Relaxed structures from a DFT study of an adlayer of Me-amd on Al-terminated Ni2Al3(10-11)

They can include metastable forms and reference structures, such as a clean host or a free molecule. Learned potentials proposed many of the starting structures, and made any amorphous part.

A slab (Al60C24H54N12Ni30), relaxed in rev-vdW-DF2 with the first 50 atoms held:
180
Lattice="11.7163 0 0 -5.5533 10.3166 0 0 0 27.5" pbc="T T F"
Al 5.361 1.13 6
Al 1.908 3.193 6
Al -1.546 5.256 6
Al 6.716 7.32 6
Al 3.262 9.383 6
Al 2.685 0.572 6.107
Al 8.154 1.882 6.054
Al -0.769 2.635 6.107
Al 4.7 3.946 6.054
Al 7.493 4.698 6.107
Al 1.246 6.009 6.054
Al 4.039 6.762 6.107
Al -2.208 8.072 6.054
Al 0.585 8.825 6.107
Al 6.055 10.136 6.054
Ni 9.837 0.777 7.418
Ni 6.383 2.841 7.418
Ni 2.929 4.904 7.418
Ni -0.524 6.967 7.418
Ni -3.978 9.031 7.418
Ni 7.162 0.221 7.528
Ni 3.708 2.284 7.528
Ni 0.254 4.348 7.528
Ni -3.2 6.411 7.528
Ni 5.063 8.474 7.528
Al 2.598 0.427 8.839
Al -0.856 2.49 8.839
Al 7.407 4.553 8.839
Al 3.953 6.617 8.839
Al 0.499 8.68 8.839
Al 5.391 1.179 8.892
Al 8.184 1.932 8.946
Al 1.937 3.243 8.892
Al 4.73 3.995 8.946
Al -1.517 5.306 8.892
Al 1.276 6.059 8.946
Al 6.746 7.369 8.892
Al -2.178 8.122 8.946
Al 3.292 9.433 8.892
Al 6.085 10.185 8.946
Ni 7.074 0.074 10.257
Ni 3.62 2.138 10.257
Ni 0.166 4.201 10.257
Ni -3.287 6.264 10.257
Ni 4.975 8.328 10.257
Ni 0.945 1.582 10.366
Ni 9.207 3.645 10.366
Ni 5.753 5.708 10.366
Ni 2.299 7.771 10.366
Ni -1.155 9.835 10.366
Al 6.786 7.444 11.648
Al -2.221 8.034 11.612
Al 2.63 0.457 11.717
Al 8.091 1.79 11.688
Al -0.82 2.536 11.749
Al 4.651 3.846 11.67
Al 7.43 4.561 11.691
Al -1.499 5.41 11.684
Al 1.19 5.907 11.735
Al 3.91 6.58 11.664
Al 3.359 9.482 11.675
Al 5.993 10.062 11.661
Al 5.429 1.232 11.786
Al 1.967 3.294 11.799
Al 0.535 8.743 11.795
Ni 5.676 5.555 13.082
Ni -3.954 9.112 13.141
Ni 9.851 0.876 13.234
Ni 0.841 1.37 13.188
Ni 6.452 2.965 13.225
Ni 9.149 3.476 13.156
Ni -0.368 7.016 13.331
Ni 2.116 7.632 13.273
Ni -1.229 9.637 13.33
Ni 2.951 5.011 13.383
Al -1.13 4.972 14.203
Al 6.701 7.334 14.211
Al -2.418 7.594 14.221
Al 2.88 9.663 14.208
Al 4.123 7.018 14.267
Al 2.613 0.453 14.474
Al 4.7 3.907 14.498
Al 7.67 4.856 14.484
Al 5.427 1.19 14.563
Al 1.893 3.151 14.569
Al 5.769 9.799 14.557
Al 8.066 2.007 14.677
Al -0.745 2.344 14.692
Al 0.462 8.735 14.917
Al 1.277 5.908 14.95
N 2.297 0.307 16.344
H -1.249 5.244 16.319
H 5.551 5.99 16.289
H -3.926 8.671 16.326
H 3.004 9.407 16.295
N 5.032 4.004 16.375
H -1.095 7.007 16.445
H 2.873 7.631 16.398
N 5.09 1.705 16.467
N 2.215 2.598 16.472
N 7.886 4.851 16.459
H 7.365 6.854 16.54
N -0.696 1.847 16.623
N 8.064 2.543 16.594
H 5.516 7.783 16.626
N 5.577 9.846 16.557
H 2.533 4.604 16.793
H -2.229 8.845 16.84
H -0.756 10.01 16.775
H 0.051 3.754 16.908
N 0.661 5.949 16.935
C -0.768 6.062 16.905
C 2.523 8.572 16.86
N 1.095 8.677 16.899
C -3.234 9.295 16.898
H 7.235 0.685 16.996
C 5.031 5.314 16.976
C 2.164 1.405 17.075
C 5.158 2.893 17.083
H 4.013 5.707 17.142
C 11.001 0.667 17.249
H 8.955 0.768 17.233
C 8.051 3.74 17.186
C 7.869 6.121 17.175
C 5.539 8.614 17.335
C 4.926 0.594 17.365
C 8.034 1.328 17.376
C -0.654 3.07 17.389
H -1.62 3.567 17.381
C 2.394 3.701 17.379
H -2.855 6.533 17.381
H 5.553 5.359 17.939
H -1.203 6.044 17.904
H 2.955 8.572 17.858
H 5.789 0.469 18.017
H 4.061 0.68 18.024
H 3.26 3.595 18.033
H 1.534 3.836 18.032
H 4.652 8.516 17.969
H 6.412 8.492 17.993
H -3.517 9.247 17.956
H 7.318 6.081 18.126
C 1.209 5.968 18.2
C 0.56 8.665 18.172
H -0.347 2.945 18.434
N 2.46 6.287 18.374
N -0.689 8.35 18.363
H 7.883 1.475 18.453
C 2.015 1.369 18.582
C 5.32 2.909 18.591
C 10.759 0.543 18.748
C 8.293 3.914 18.683
H 9.053 4.691 18.836
H 1.117 1.911 18.894
H 6.248 2.406 18.886
H 4.319 10.237 18.922
H 1.974 0.357 18.989
H 5.309 3.917 19.01
H 2.841 1.888 19.081
H 4.525 2.343 19.088
H 2.32 9.626 19.147
H 10.579 1.502 19.241
H 8.653 3 19.165
H 7.397 4.254 19.215
H -0.553 5.051 19.221
H 11.588 0.035 19.255
C 0.423 5.498 19.424
C 1.365 9.149 19.38
H 4.101 6.556 19.624
H -2.297 8.045 19.648
C 3.09 6.112 19.657
C -1.3 8.521 19.656
H 3.222 5.042 19.934
H -1.46 9.591 19.92
H 0.758 9.889 19.927
H 1.025 4.739 19.951
H 0.272 6.322 20.137
H 1.564 8.328 20.083
H 2.561 6.581 20.511
H -0.742 8.081 20.506

A slab (Al60C24H54N12Ni30), relaxed in rev-vdW-DF2 with the first 50 atoms held:
180
Lattice="11.7163 0 0 -5.5533 10.3166 0 0 0 27.5" pbc="T T F"
Al 5.361 1.13 6
Al 1.908 3.193 6
Al -1.546 5.256 6
Al 6.716 7.32 6
Al 3.262 9.383 6
Al 2.685 0.572 6.107
Al 8.154 1.882 6.054
Al -0.769 2.635 6.107
Al 4.7 3.946 6.054
Al 7.493 4.698 6.107
Al 1.246 6.009 6.054
Al 4.039 6.762 6.107
Al -2.208 8.072 6.054
Al 0.585 8.825 6.107
Al 6.055 10.136 6.054
Ni 9.837 0.777 7.418
Ni 6.383 2.841 7.418
Ni 2.929 4.904 7.418
Ni -0.524 6.967 7.418
Ni -3.978 9.031 7.418
Ni 7.162 0.221 7.528
Ni 3.708 2.284 7.528
Ni 0.254 4.348 7.528
Ni -3.2 6.411 7.528
Ni 5.063 8.474 7.528
Al 2.598 0.427 8.839
Al -0.856 2.49 8.839
Al 7.407 4.553 8.839
Al 3.953 6.617 8.839
Al 0.499 8.68 8.839
Al 5.391 1.179 8.892
Al 8.184 1.932 8.946
Al 1.937 3.243 8.892
Al 4.73 3.995 8.946
Al -1.517 5.306 8.892
Al 1.276 6.059 8.946
Al 6.746 7.369 8.892
Al -2.178 8.122 8.946
Al 3.292 9.433 8.892
Al 6.085 10.185 8.946
Ni 7.074 0.074 10.257
Ni 3.62 2.138 10.257
Ni 0.166 4.201 10.257
Ni -3.287 6.264 10.257
Ni 4.975 8.328 10.257
Ni 0.945 1.582 10.366
Ni 9.207 3.645 10.366
Ni 5.753 5.708 10.366
Ni 2.299 7.771 10.366
Ni -1.155 9.835 10.366
Al 6.786 7.444 11.649
Al -2.221 8.035 11.612
Al 2.63 0.458 11.718
Al 8.09 1.79 11.688
Al -0.821 2.535 11.749
Al 4.65 3.847 11.67
Al 7.429 4.561 11.69
Al -1.499 5.41 11.683
Al 1.19 5.908 11.735
Al 3.909 6.58 11.663
Al 3.358 9.482 11.676
Al 5.992 10.062 11.661
Al 5.428 1.233 11.786
Al 1.967 3.294 11.799
Al 0.535 8.743 11.794
Ni 5.675 5.556 13.082
Ni -3.955 9.113 13.141
Ni 9.85 0.876 13.233
Ni 0.84 1.371 13.188
Ni 6.449 2.966 13.225
Ni 9.147 3.477 13.155
Ni -0.37 7.017 13.329
Ni 2.115 7.632 13.273
Ni -1.231 9.639 13.331
Ni 2.949 5.012 13.384
Al -1.135 4.975 14.203
Al 6.699 7.336 14.213
Al -2.42 7.595 14.221
Al 2.88 9.663 14.209
Al 4.121 7.018 14.266
Al 2.61 0.451 14.478
Al 4.699 3.911 14.499
Al 7.667 4.856 14.482
Al 5.423 1.193 14.563
Al 1.892 3.151 14.568
Al 5.767 9.802 14.56
Al 8.063 2.007 14.675
Al -0.747 2.347 14.689
Al 0.46 8.737 14.917
Al 1.272 5.908 14.95
N 2.291 0.308 16.348
H -1.262 5.256 16.317
H 5.528 5.997 16.289
H -3.922 8.669 16.325
H 3.005 9.399 16.3
N 5.027 4.007 16.377
H -1.099 7.019 16.439
H 2.863 7.623 16.391
N 5.085 1.708 16.466
N 2.212 2.6 16.472
N 7.879 4.852 16.457
H 7.326 6.847 16.546
N -0.699 1.854 16.62
N 8.06 2.544 16.591
H 5.457 7.792 16.634
N 5.57 9.854 16.56
H 2.524 4.608 16.79
H -0.758 10.013 16.773
H 0.046 3.764 16.896
N 0.65 5.953 16.936
C -0.778 6.073 16.903
C 2.519 8.563 16.86
N 1.092 8.677 16.899
H -2.235 8.853 16.871
C -3.243 9.298 16.907
H 7.23 0.687 16.994
C 5.024 5.316 16.982
C 2.16 1.408 17.076
C 5.154 2.895 17.084
C 10.998 0.677 17.25
H 8.95 0.766 17.227
C 8.046 3.741 17.184
H 4.005 5.701 17.163
C 7.858 6.124 17.169
H -2.867 6.552 17.349
C 5.521 8.623 17.34
C 4.922 0.596 17.364
C 8.031 1.329 17.373
C -0.657 3.081 17.381
H -1.623 3.577 17.373
C 2.389 3.705 17.377
H 5.56 5.363 17.936
H -1.217 6.061 17.9
H 2.951 8.55 17.857
H 5.785 0.471 18.016
H 4.057 0.681 18.021
H 3.256 3.602 18.031
H 1.529 3.838 18.031
H 6.407 8.478 17.975
H 4.65 8.55 17.999
H -3.548 9.254 17.959
H 7.332 6.077 18.133
C 1.194 5.967 18.203
C 0.559 8.669 18.173
H 7.882 1.476 18.45
H -0.348 2.961 18.426
N 2.445 6.282 18.382
N -0.69 8.358 18.368
C 2.013 1.376 18.584
C 5.316 2.91 18.591
C 8.291 3.914 18.68
C 10.76 0.559 18.75
H 9.048 4.694 18.833
H 1.115 1.918 18.895
H 6.244 2.407 18.886
H 4.308 10.271 18.929
H 1.973 0.365 18.993
H 5.305 3.918 19.011
H 2.838 1.896 19.08
H 4.521 2.344 19.088
H 2.324 9.626 19.14
H 10.602 1.521 19.244
H 8.656 3.001 19.159
H 7.395 4.249 19.216
H -0.578 5.061 19.217
H 11.581 0.034 19.253
C 0.401 5.5 19.424
C 1.369 9.153 19.378
H 4.083 6.538 19.64
C 3.069 6.101 19.668
H -2.298 8.065 19.656
C -1.298 8.536 19.661
H 0.996 4.734 19.95
H 3.192 5.03 19.945
H -1.452 9.606 19.923
H 0.767 9.897 19.925
H 0.255 6.323 20.138
H 1.567 8.333 20.082
H 2.539 6.573 20.52
H -0.741 8.094 20.511

A slab (Al60C24H54N12Ni30), relaxed in rev-vdW-DF2 with the first 50 atoms held:
180
Lattice="11.7163 0 0 -5.5533 10.3166 0 0 0 27.5" pbc="T T F"
Al 5.361 1.13 6
Al 1.908 3.193 6
Al -1.546 5.256 6
Al 6.716 7.32 6
Al 3.262 9.383 6
Al 2.685 0.572 6.107
Al 8.154 1.882 6.054
Al -0.769 2.635 6.107
Al 4.7 3.946 6.054
Al 7.493 4.698 6.107
Al 1.246 6.009 6.054
Al 4.039 6.762 6.107
Al -2.208 8.072 6.054
Al 0.585 8.825 6.107
Al 6.055 10.136 6.054
Ni 9.837 0.777 7.418
Ni 6.383 2.841 7.418
Ni 2.929 4.904 7.418
Ni -0.524 6.967 7.418
Ni -3.978 9.031 7.418
Ni 7.162 0.221 7.528
Ni 3.708 2.284 7.528
Ni 0.254 4.348 7.528
Ni -3.2 6.411 7.528
Ni 5.063 8.474 7.528
Al 2.598 0.427 8.839
Al -0.856 2.49 8.839
Al 7.407 4.553 8.839
Al 3.953 6.617 8.839
Al 0.499 8.68 8.839
Al 5.391 1.179 8.892
Al 8.184 1.932 8.946
Al 1.937 3.243 8.892
Al 4.73 3.995 8.946
Al -1.517 5.306 8.892
Al 1.276 6.059 8.946
Al 6.746 7.369 8.892
Al -2.178 8.122 8.946
Al 3.292 9.433 8.892
Al 6.085 10.185 8.946
Ni 7.074 0.074 10.257
Ni 3.62 2.138 10.257
Ni 0.166 4.201 10.257
Ni -3.287 6.264 10.257
Ni 4.975 8.328 10.257
Ni 0.945 1.582 10.366
Ni 9.207 3.645 10.366
Ni 5.753 5.708 10.366
Ni 2.299 7.771 10.366
Ni -1.155 9.835 10.366
Al 6.788 7.449 11.635
Al -2.218 8.034 11.611
Al 5.994 10.07 11.648
Al 2.633 0.463 11.724
Al 8.091 1.791 11.692
Al 4.654 3.841 11.666
Al 7.434 4.561 11.698
Al -1.504 5.406 11.697
Al 1.185 5.91 11.733
Al 3.902 6.57 11.653
Al 3.359 9.483 11.675
Al 5.431 1.23 11.792
Al -0.818 2.545 11.76
Al 1.967 3.296 11.798
Al 0.533 8.744 11.797
Ni 5.672 5.548 13.071
Ni -3.95 9.108 13.134
Ni 9.851 0.884 13.235
Ni 0.833 1.369 13.195
Ni 6.454 2.965 13.237
Ni 9.147 3.47 13.167
Ni -0.366 7.01 13.338
Ni 2.113 7.637 13.273
Ni -1.232 9.646 13.339
Ni 2.938 5.016 13.382
Al -1.101 4.939 14.212
Al 4.135 7.033 14.243
Al 6.725 7.305 14.187
Al -2.405 7.603 14.219
Al 2.878 9.669 14.203
Al 2.598 0.441 14.491
Al 4.688 3.911 14.486
Al 7.678 4.844 14.505
Al 5.769 9.769 14.487
Al 5.423 1.199 14.573
Al 1.859 3.158 14.558
Al 8.064 2.003 14.7
Al -0.749 2.305 14.756
Al 0.466 8.752 14.926
Al 1.274 5.935 14.957
H -1.284 5.321 16.335
H 5.587 5.991 16.28
H -3.748 8.659 16.267
H 3.031 9.446 16.293
N 2.301 0.326 16.366
N 5 4.024 16.363
H 2.875 7.67 16.382
N 5.075 1.729 16.475
N 2.19 2.614 16.455
N 7.927 4.843 16.487
H -3.601 6.895 16.496
H -1.121 7.077 16.455
H 6.17 7.747 16.486
N 5.623 9.737 16.466
N 8.043 2.53 16.63
N -0.738 1.727 16.676
H 2.514 4.628 16.712
H -0.743 10.032 16.789
H 7.323 0.612 16.933
C 5.011 5.34 16.946
N 0.647 6.01 16.921
C -0.779 6.133 16.912
C 2.554 8.611 16.863
N 1.128 8.723 16.924
H -0.977 3.759 17.025
C -3.245 9.332 16.968
C 2.164 1.433 17.08
C 5.112 2.92 17.085
H 3.996 5.761 17.06
C 5.651 8.45 17.141
C 11.008 0.501 17.223
C 8.022 3.727 17.218
C 7.987 6.095 17.227
H -2.228 8.949 17.159
C 2.312 3.751 17.323
H 4.66 8.022 17.325
C 4.928 0.62 17.376
C 7.989 1.327 17.427
H 8.968 0.853 17.486
C -0.868 2.836 17.598
H 7.081 6.3 17.811
H 1.391 3.926 17.871
H 5.48 5.377 17.936
H -1.186 6.135 17.92
H -2.892 6.156 17.925
H 3.015 8.604 17.851
H -3.791 9.285 17.918
H 5.796 0.508 18.024
H 4.064 0.7 18.036
H 3.123 3.67 18.051
H 6.194 8.465 18.096
H 0.006 2.96 18.246
C 1.202 6.004 18.181
C 0.609 8.713 18.202
H 9.984 2.723 18.253
N 2.454 6.318 18.355
N -0.64 8.403 18.408
H 7.623 1.473 18.45
C 2.032 1.393 18.591
C 5.224 2.953 18.596
C 10.807 0.279 18.72
C 8.147 3.917 18.724
H 1.04 1.725 18.911
H 6.149 2.473 18.929
H 9.062 4.484 18.945
H 4.453 9.86 18.879
H 2.212 0.399 19.008
H 5.182 3.962 19.009
H 2.724 2.087 19.075
H 4.428 2.37 19.067
H 7.316 4.518 19.115
H -0.536 5.022 19.172
H 2.401 9.62 19.176
H 6.152 10.171 19.186
H 10.545 1.189 19.266
H 8.196 2.985 19.292
C 0.418 5.508 19.398
C 1.425 9.188 19.404
C 3.084 6.139 19.638
H 4.089 6.598 19.613
H -2.257 8.165 19.694
C -1.238 8.591 19.704
H 1.038 4.771 19.933
H 3.229 5.069 19.908
H 0.843 9.962 19.932
H -1.342 9.663 19.985
H 0.219 6.324 20.107
H 1.578 8.371 20.124
H 2.546 6.595 20.493
H -0.698 8.112 20.547
